crystal	space group	system	functional	remark	E_surf [J/m²]
PdP₄F₁₂	I4̄3m, cubic	(110) facet	r2SCAN+rVV10	-	0.10
Tb4CuS3	R-3m	(01-15) surface	r2SCAN	-	0.94
Heusler Ni₂TiGa	-	(111) facet, no spin	r2SCAN	-	2.17
Ag₂MgSiS₄	Pc, monoclinic	(230) facet	r2SCAN+rVV10	perhaps lowered by a distortion	0.54
Sr2MgWO6	I4/m	(101) surface	r2SCAN	-	1.37
La₆Ir₂Cu	P3̄1m, trigonal	(0001) facet	PBEsol	-	0.60
Fe₅Co	Cmmm, orthorhombic	(131) facet	r2SCAN	-	2.60
CoTeO₃	Pnma, orthorhombic	(110) facet	r2SCAN+U+rVV10	-	0.77
LaNi₃Cu₂	P6/mmm, hexagonal	(112̄1) facet, no spin	r2SCAN	-	1.65
ZrB12	Fm-3m	(210) surface	r2SCAN	-	2.88
Ra₂ZrS₄	Pnma, orthorhombic	(210) facet	r2SCAN	-	0.41
Mo₇Cr	R3̄m, rhombohedral	(112̄3) facet	r2SCAN	-	3.22
elpasolite Rb₂NaYF₆	Fm3̄m, cubic	(210) facet	r2SCAN	-	0.45
Cr2Ir	Fd-3m	(331) surface, no spin	r2SCAN	-	3.41
AgSn₃Se₄	Cmmm, orthorhombic	(010) facet	RPBE	-	0.06
Al₂TeSe₂	Cc, monoclinic	(010) facet	r2SCAN	-	0.33
delafossite CuAlO2	R-3m	(01-12) surface	r2SCAN	-	1.09
Ruddlesden-Popper Sr₃Mn₂O₇	-	(101) facet	r2SCAN	-	1.28
ScRhO3	P21/c	(010) surface	r2SCAN	may be polar	2.01
Ba2MnO3	C2/c	(010) surface	r2SCAN	-	0.64
SnAsTe₃	R3m, rhombohedral	(0001) facet	r2SCAN	-	0.06
α′-FeCo	-	(210) facet	RPBE	-	2.32
Pb16Zr12Ti3OsO48	P1	(1-10) surface	r2SCAN	-	1.08
Ag₂MgSnTe₄	I4̄2m, tetragonal	(001) facet	r2SCAN	may be polar	0.65